crystal & space group & method & result \\
\hline
Ni2GaAs & Pmn21 & MACE-MPA-0 (machine-learned potential) & VRH shear modulus G 42.89 GPa; Hill-averaged Young's modulus 114.0 GPa \\
Ru3PtO8 & Cmmm & GGA-PBEsol & VRH shear modulus G 98.44 GPa; Hill-averaged Young's modulus 264.2 GPa; isotropic Poisson ratio (VRH) 0.342 \\
YAl$_3$N$_4$ & #65 & GGA-PBEsol & VRH shear modulus G 148.2 GPa; Hill-averaged Young's modulus 363.6 GPa; isotropic Poisson ratio (VRH) 0.226; speed of sound (longitudinal, polycrystalline) 9.421 km/s; transverse elastic wave velocity in the polycrystal 5.604 km/s; θ$_D$ from the mean sound velocity 859.4 K \\
Zn$_3$Si$_2$GeP$_6$ & #157 & SevenNet-l3i5 (machine-learned potential) & VRH shear modulus G 25.07 GPa; Hill-averaged Young's modulus 66.02 GPa; C$_{11}$ 87.80 GPa; C$_{12}$ 45.83 GPa; C$_{13}$ 37.52 GPa; C$_{33}$ 127.4 GPa \\